First-principles data

rhombohedral Ni2CuSn (R3m), (0001) plane strained biaxially by -2% | DFT (PBEsol) | lattice parameter a 4.078 angstrom | cell parameter along the c axis 20.96 angstrom | mass per unit volume 9.892 g cm⁻³ | avg. NN distance r_NN 2.502 angstrom | minimum first-shell coordination distance d_min of Ni 2.485 angstrom | maximum first-shell bond length around nickel 2.965 angstrom
Mg3CdZn2O6 (P3m1), +2% biaxial strain in the (0001) plane | DFT (PBE) | lattice parameter a 3.410 angstrom | cell parameter along the c axis 15.77 angstrom | mass per unit volume 4.309 g cm⁻³ | avg. NN distance r_NN 2.017 angstrom | minimum first-shell coordination distance d_min of Cd 2.166 angstrom | maximum first-shell bond length around cadmium 2.282 angstrom
B2Nb2SO7 (Cm), -1% biaxial strain in the (010) plane | DFT (PBEsol) | lattice parameter a 8.537 angstrom | unit cell dimension b 6.283 angstrom | cell parameter along the c axis 5.546 angstrom | mass per unit volume 4.944 g cm⁻³ | avg. NN distance r_NN 1.595 angstrom | minimum first-shell coordination distance d_min of S 1.875 angstrom
SnSiO4 (P2), at 1.5 GPa | DFT (PBEsol) | lattice parameter a 5.722 angstrom | unit cell dimension b 5.116 angstrom | cell parameter along the c axis 8.298 angstrom | mass per unit volume 4.363 g cm⁻³ | avg. NN distance r_NN 1.719 angstrom | minimum first-shell coordination distance d_min of Sn 1.929 angstrom
monoclinic HfTa4C5 (C2/m), -0.8% [010] uniaxial strain | DFT (PBEsol) | lattice parameter a 10.52 angstrom | unit cell dimension b 3.136 angstrom | cell parameter along the c axis 7.764 angstrom | mass per unit volume 14.36 g cm⁻³ | avg. NN distance r_NN 2.220 angstrom | minimum first-shell coordination distance d_min of Hf 2.260 angstrom
trigonal ordered Si1.5Ge0.5C (P3m1) | rev-vdW-DF2 | lattice parameter a 3.033 angstrom | cell parameter along the c axis 20.98 angstrom | mass per unit volume 3.595 g cm⁻³ | avg. NN distance r_NN 1.982 angstrom
rhombohedral HfSiO4 (R-3m), (0001) plane strained biaxially by +1.5% | DFT (PBE) | lattice parameter a 5.931 angstrom | cell parameter along the c axis 27.89 angstrom | mass per unit volume 3.173 g cm⁻³ | avg. NN distance r_NN 1.710 angstrom | minimum first-shell coordination distance d_min of O 1.623 angstrom | maximum first-shell bond length around oxygen 1.937 angstrom; vs lab value: unstrained HfSiO4 (hafnon, I41/amd): density 6.97 g/cm³ (calculated from X-ray cell, synthetic)
BaTbCr2O6 (P-1) | PBE+U | lattice parameter a 5.546 angstrom | unit cell dimension b 5.571 angstrom | cell parameter along the c axis 7.796 angstrom
orthorhombic FeRh4SnGe2 (Pbam) | DFT (PBE) | lattice parameter a 5.704 angstrom | unit cell dimension b 10.73 angstrom | cell parameter along the c axis 3.963 angstrom
cubic Zn4TeO7 (F-43m) | DFT-LDA (remark: doubtful) | lattice parameter a 8.430 angstrom
KBiO2 (R-3m), at 2.5 GPa | r2SCAN meta-GGA | lattice parameter a 3.562 angstrom | cell parameter along the c axis 18.45 angstrom | mass per unit volume 6.883 g cm⁻³ | avg. NN distance r_NN 2.497 angstrom | minimum first-shell coordination distance d_min of K 2.735 angstrom | maximum first-shell bond length around potassium 2.735 angstrom
monoclinic Ga6P3As2Sb (Cm), (010) plane strained biaxially by -1% | DFT (PBEsol) | lattice parameter a 13.07 angstrom | unit cell dimension b 4.000 angstrom | cell parameter along the c axis 11.13 angstrom | mass per unit volume 4.942 g cm⁻³ | avg. NN distance r_NN 2.379 angstrom | minimum first-shell coordination distance d_min of P 2.328 angstrom